crystal; symmetry; system; theory; result
MnPd15Se31I; P1; -; r2SCAN+rVV10; "shear modulus 20 GPa; Young's modulus 52 GPa"
PtCuZn2; I4/mmm; (213) surface; r2SCAN+rVV10; surface energy 1.68 J/m²